Calculated properties

β-Si<sub>3</sub>N<sub>4</sub>(0001) surface with NH<sub>2</sub> and NH densities of 6.0 and 6.0 per nm², after 5.3 HF per nm² were adsorbed, reaction HF(g) → HF(surface, split or whole), 1.50 nm² cell
functional: HSE06//r2SCAN+rVV10
remark: not checked against measurements
mean energy change of the reaction on going from zero to this coverage: -1.12 eV
mean energy of reaction for raising the coverage from 4.0 per nm² to this value: -1.36 eV

initially bare Si(100), with buckled dimers (p(2×2)), after adsorbing 1.7 I per nm², reaction HI(g) → I(surface) + 1/2 H2(g), 1.18 nm² cell
functional: rev-vdW-DF2//r2SCAN+rVV10
remark: r2SCAN+rVV10 missed its lab check on metals
mean energy change of the reaction on going from zero to this coverage: -1.85 eV

4H-SiC(000-1) with one H per top C atom, after an uptake of 2.0 HCl nm⁻², reaction HCl(g) → HCl(surface, split or whole), 0.98 nm² cell
functional: HSE06//r2SCAN+rVV10
remark: r2SCAN+rVV10 missed its lab check on metals; a rebuilt layer, which a real surface needn't reach; on the hexagonally stacked one of this polytype's two terraces
mean energy change of the reaction on going from zero to this coverage: -0.20 eV
mean energy of reaction for raising the coverage from 1.0 per nm² to this value: -0.13 eV

initially bare rutile TiO2(110), after replacing 0.9 O per nm² by S, reaction O(surface) + H2S(g) → S(surface) + H2O(g), 1.15 nm² cell
functional: RPBE//r2SCAN+rVV10
remark: not checked against measurements; sensitive to the slab's thickness
mean energy change of the reaction on going from zero to this coverage: 0.79 eV